Compound; Space group; Functional; Result
A15 Ti₃Pd; -; DFT (r2SCAN); "electrons per atom (filled shells, Ti 3d) 2.9; band centre from the Fermi level (filled shells, Ti 3d) -1.32 eV; electrons per atom (filled shells, Pd 4d) 9.1; band centre from the Fermi level (filled shells, Pd 4d) -3.94 eV"
SrPbGeO₄; P2₁2₁2₁; r²SCAN shifted to the HSE06 gap; "refractive index at 589 nm (along a) 2.02; refractive index at 589 nm (along b) 2.02; refractive index at 589 nm (along c) 2.03"
Co₂GeP; P2₁/c; DFT (r2SCAN); theoretical band gap 0.00 eV
MgPu₂Br₆; C2/m; r²SCAN+rVV10; site moments (Pu) 5.26 μB
Tl3Mg2US6; C2/m; DFT (r2SCAN); formation energy -1.22 eV/atom
SnSbBS4; P21; r²SCAN+rVV10; "electron density of states mass 0.99 m_e; effective density of conduction states at 300 K 2.5e+19 per cm³; distance to the next conduction band 0.46 eV; hole mass 1.6 m_e; hole density of states mass 2.6 m_e; effective density of valence states at 300 K 1.1e+20 per cm³"
Sc₆RuIr₅; Cmmm; DFT (r2SCAN); "states at Fermi level with spin-orbit coupling 0.21 per eV per atom; cohesive energy with spin-orbit coupling 6.22 eV/atom"
GdYScSbO₇; Imma; DFT (r2SCAN); volume 12.7 Å³/atom